| compound | system | method | remark | ⁶⁷Zn isotropic hyperfine parameter A_iso [MHz] | principal ⁶⁷Zn hyperfine coupling constant of smallest magnitude [MHz] | ⁶⁷Zn hyperfine principal value (intermediate in magnitude) [MHz] | largest-magnitude principal value of the ⁶⁷Zn hyperfine tensor [MHz] |
|---|---|---|---|---|---|---|---|
| amorphous indium zinc oxide with an atomic In:Zn ratio of 1:1 | Zn atom (neighbours O at 1.89, 1.96, 2.05 and 2.11 Å; H at 1.77 Å; nearest metal In at 3.01 Å; 1.77 Å from the defect) at an O vacancy holding two H (charge +1; as two H on metals; the missing O was bonded to 2 In and 1 Zn; nearest metals Zn at 1.8 Å, In at 2.1 Å, In at 2.2 Å, In at 3.2 Å and In at 3.4 Å) | HSE06 on r²SCAN geometries | a learned potential made the glass; the structure isn't a minimum in HSE06; the isotropic part lacks core polarization; this form is never the stable one in HSE06 | -48.4 | -29.9 | -55.9 | -59.2 |
| a-InGaZnO4 model prepared by cooling at 3 K/ps | Zn atom (neighbours O at 1.97, 1.97, 2.07 and 2.14 Å; H at 1.70 Å; nearest metal Zn at 2.87 Å; 1.7 Å from the defect) at interstitial H (charge 0; as H on metal; nearest metals Zn at 1.7 Å, Zn at 1.8 Å, Ga at 2.9 Å, Zn at 3.4 Å and Zn at 3.5 Å) | DFT-r2SCAN | a learned potential made the glass; the isotropic part lacks core polarization; this form is never the stable one in HSE06 | -44.0 | -26.3 | -42.8 | -62.8 |